{"compound": "gas-phase dissociative electron attachment e⁻ + Rh(acac)(C2H4) → Rh(C2H4)⁻ + acac", "system": "acac: acetylacetonato", "method": "PBE0-D3(BJ)//ωB97X-D3(BJ)", "remark": "not checked against measurements", "thermochemical threshold energy at 0 K [eV]": 2.90}
{"compound": "gas-phase dissociative electron attachment e⁻ + ZnEt(NEtMe) → ZnEt⁻ + NEtMe", "method": "B2GP-PLYP-D3(BJ)//ωB97X-D3(BJ)", "remark": "not checked against measurements", "thermochemical threshold energy at 0 K [eV]": 2.24}
{"compound": "gas-phase EI fragmentation pathway C2F3 + e⁻ → CF2C + F⁺ + 2e⁻", "system": "parent molecule: trifluorovinyl radical", "method": "PBE0-D3(BJ)//ωB97X-D3(BJ)", "remark": "not checked against measurements", "thermochemical threshold energy at 0 K [eV]": 22.21}
{"compound": "gas-phase EI fragmentation pathway GeF2Br2 + e⁻ → GeF2Br + Br⁺ + 2e⁻", "method": "B2GP-PLYP-D3(BJ)//ωB97X-D3(BJ)", "remark": "not checked against measurements", "thermochemical threshold energy at 0 K [eV]": 14.94}
{"compound": "dissociative electron capture by gaseous RuCl2(CO)4 to form the RuCl2(CO)3⁻ anion and neutral CO", "method": "r²SCAN-D4//ωB97X-D3(BJ)", "remark": "not checked against measurements", "thermochemical threshold energy at 0 K [eV]": -1.71}
{"compound": "dissociative attachment process e + LaHCl2 → H⁻ + LaCl2 in the gas phase", "method": "CCSD(T)//ωB97X-D3(BJ)", "remark": "not checked against measurements", "thermochemical threshold energy at 0 K [eV]": 2.18}
{"compound": "dissociative electron capture by gaseous CF3COF to form the CF3⁻ anion and neutral FCO", "system": "parent molecule: trifluoroacetyl fluoride", "method": "CCSD(T)//ωB97X-D3(BJ)", "remark": "not checked against measurements", "thermochemical threshold energy at 0 K [eV]": 2.09}
{"compound": "the gas-phase dissociative electron attachment e⁻ + ZrH(NHMe)3 → ZrH(NHMe)2 + NHMe⁻", "method": "PBE0-D3(BJ)//ωB97X-D3(BJ)", "remark": "not checked against measurements", "thermochemical threshold energy at 0 K [eV]": 3.68}
{"compound": "the gas-phase ion-pair formation e⁻ + Hf(OMe)4(NCMe) → Hf(OMe)3(NCMe)⁺ + OCH3⁻ + e⁻", "system": "NCMe: acetonitrile", "method": "B2GP-PLYP-D3(BJ)//ωB97X-D3(BJ)", "remark": "not checked against measurements", "thermochemical threshold energy at 0 K [eV]": 7.36}
{"compound": "gas-phase dissociative electron attachment e⁻ + 4-MeC6H4NH2 → C6H6N (SMILES Nc1cc[c]cc1) + CH3⁻", "system": "parent molecule: 4-methylaniline", "method": "PBE0-D3(BJ)//ωB97X-D3(BJ)", "remark": "not checked against measurements", "thermochemical threshold energy at 0 K [eV]": 4.43}
{"compound": "gas-phase dissociative electron attachment e⁻ + Se(NH2)(NEtMe) → Se(NEtMe) + NH2⁻", "method": "PBE0-D3(BJ)//ωB97X-D3(BJ)", "remark": "not checked against measurements", "thermochemical threshold energy at 0 K [eV]": 1.59}
{"compound": "gas-phase electron–SiCl2(OSiH3) collision process yielding the SiCl(OSiH3)⁺ fragment ion, a neutral Cl atom and 2 free electrons", "method": "ωB97M-V//ωB97X-D3(BJ)", "remark": "not checked against measurements", "thermochemical threshold energy at 0 K [eV]": 11.76}
{"compound": "dissociative electron ionisation of isolated C2H5I (products: CH2I, CH3⁺, 2 e⁻)", "system": "parent molecule: iodoethane", "method": "B2GP-PLYP-D3(BJ)//ωB97X-D3(BJ)", "remark": "this method's mean absolute error is over its lab check's limit", "thermochemical threshold energy at 0 K [eV]": 13.51}
{"compound": "gas-phase ion-pair formation e⁻ + AsH2(OEt) → AsH2⁻ + OEt⁺ (rearranged) + e⁻", "method": "CCSD(T)//ωB97X-D3(BJ)", "remark": "not checked against measurements", "thermochemical threshold energy at 0 K [eV]": 7.97}
{"compound": "gas-phase dissociative ionization e⁻ + AlMe(OSiMe3) → AlMe⁺ + OSiMe3 + 2 e⁻", "method": "ωB97M-V//ωB97X-D3(BJ)", "remark": "not checked against measurements", "thermochemical threshold energy at 0 K [eV]": 11.80}
{"compound": "the gas-phase ion-pair formation e⁻ + IrF3Cl → IrF2Cl⁺ + F⁻ + e⁻", "method": "r²SCAN-D4//ωB97X-D3(BJ)", "remark": "not checked against measurements; a ground state's spin is unsure", "thermochemical threshold energy at 0 K [eV]": 10.72}
{"compound": "gas-phase dissociative ionization e⁻ + MoCl5(NHMe) → MoCl5⁺ + NHMe + 2 e⁻", "method": "ωB97M-V//ωB97X-D3(BJ)", "remark": "not checked against measurements", "thermochemical threshold energy at 0 K [eV]": 10.67}
{"compound": "gas-phase dissociative electron attachment e⁻ + GaH2(OSiMe3) → GaH2 + OSiMe3⁻", "method": "PBE0-D3(BJ)//ωB97X-D3(BJ)", "remark": "not checked against measurements", "thermochemical threshold energy at 0 K [eV]": 1.83}
{"compound": "gas-phase ion-pair formation e⁻ + W(vinyl)F5 → W(vinyl)F4⁺ + F⁻ + e⁻", "method": "B2GP-PLYP-D3(BJ)//ωB97X-D3(BJ)", "remark": "not checked against measurements", "thermochemical threshold energy at 0 K [eV]": 9.02}
{"compound": "the gas-phase dissociative electron attachment e⁻ + RuO2H2 → Ru(O)H2⁻ + O", "method": "ωB97M-V//ωB97X-D3(BJ)", "remark": "not checked against measurements; unsure, as CCSD(T) disagrees", "thermochemical threshold energy at 0 K [eV]": 3.32}
{"compound": "the gas-phase dissociative electron attachment e⁻ + SbF2Cl → SbF2 + Cl⁻", "method": "B2GP-PLYP-D3(BJ)//ωB97X-D3(BJ)", "remark": "not checked against measurements", "thermochemical threshold energy at 0 K [eV]": 0.06}
{"compound": "reaction CoCl(CO)3(g) + e⁻ → Co(CO)3⁻(g) + Cl(g)", "method": "ωB97M-V//ωB97X-D3(BJ)", "remark": "not checked against measurements; far from the other functionals; the double hybrid and the other functionals disagree; a ground state's spin is unsure", "thermochemical threshold energy at 0 K [eV]": 2.36}
{"compound": "gas-phase electron–ZrO(OH)2 collision process yielding the Zr(OH)2⁺ fragment ion, a neutral O atom and 2 free electrons", "method": "r²SCAN-D4//ωB97X-D3(BJ)", "remark": "not checked against measurements", "thermochemical threshold energy at 0 K [eV]": 13.60}
{"compound": "the gas-phase dissociative electron attachment e⁻ + HfH2F → HfHF + H⁻", "method": "ωB97M-V//ωB97X-D3(BJ)", "remark": "not checked against measurements; a structure keeps a stray imaginary mode; spin-contaminated", "thermochemical threshold energy at 0 K [eV]": 2.40}